{"compound": "RbLiGeF₆", "space_group": "P312", "method": "PBEsol", "remark": "without LO-TO splitting", "maximum zone-center phonon frequency (no LO-TO splitting) [1/cm]": 584}
{"compound": "Ag₃Ga₂", "space_group": "C2/m", "method": "MACE-MPA-0 (machine-learned potential)", "V/N [Å³/atom]": 18.7}
{"compound": "Ti₄PbC₂Se", "space_group": "P6̄m2", "method": "r2SCAN+rVV10", "remark": "doubtful: it includes the strain energy of another functional's geometry", "E_form [eV atom⁻¹]": -1.00}
{"compound": "Al₂InAs₃", "space_group": "Cmc2₁", "system": "+0.75% strain applied along the [001] axis", "method": "MACE-MPA-0 (machine-learned potential)", "V/N [Å³/atom]": 25.4}
{"compound": "BiAsO₄ (bismuth orthoarsenate)", "space_group": "I4₁/amd", "method": "r2SCAN", "remark": "doubtful: two programs disagree under PBEsol", "calculated lowest direct band-gap energy E_dir [eV]": 4.015}
{"compound": "CePd₂Zn₃", "space_group": "P6/mmm", "method": "PBEsol+SOC", "net magnetization [Bohr magnetons per atom]": 0.14}
{"compound": "DyAgCu₄", "space_group": "F4̄3m", "system": "biaxial ε∥ = -2%, (111) plane", "method": "PBEsol+SOC", "remark": "doubtful", "near-Fermi-level density of states (DOS, window half-width ≈ 0.2 eV) [states/eV per atom]": 1.460}
{"compound": "Au₄Ge", "space_group": "I4/m", "method": "HISS+SOC", "calculated E_gap [eV]": 0.00}
{"compound": "Ta₂Mo₃", "space_group": "C2/m", "method": "LDA", "near-Fermi-level density of states (DOS, window half-width ≈ 0.2 eV) [states/eV per atom]": 0.555}
{"compound": "Ta₄Au", "space_group": "I4/m", "method": "HSE06", "near-Fermi-level density of states (DOS, window half-width ≈ 0.2 eV) [states/eV per atom]": 0.688}
{"compound": "ordered Cd₀.₄Zn₀.₆Te", "space_group": "I4̄m2", "method": "PBEsol", "incompressibility [GPa]": 47}
{"compound": "CS₁₄", "space_group": "R3̄m", "system": "4.5 GPa", "method": "rVV10", "remark": "without LO-TO splitting", "maximum zone-center phonon frequency (no LO-TO splitting) [1/cm]": 1486}
{"compound": "TaAs", "space_group": "P-62m", "method": "r2SCAN", "near-Fermi-level density of states (DOS, window half-width ≈ 0.2 eV) [states/eV per atom]": 0.399}
{"compound": "InGa₄P₃Sb₂", "space_group": "Imm2", "system": "+0.8% strain applied along the [001] axis", "method": "r2SCAN", "V/N [Å³/atom]": 24.6}
{"compound": "TaWMoS6", "space_group": "Cm", "system": "+2% biaxial strain in the (001) plane, other dimensions held", "method": "rev-vdW-DF2", "near-Fermi-level density of states (DOS, window half-width ≈ 0.2 eV) [states/eV per atom]": 0.321, "strain energy per atom [meV atom⁻¹]": 5.790, "mean in-plane stress (negative in compression) [GPa]": 2.636}
{"compound": "SnSi₅", "space_group": "R32", "system": "constrained to the GeSi₅ lattice", "method": "r2SCAN", "calculated E_gap [eV]": 0.39}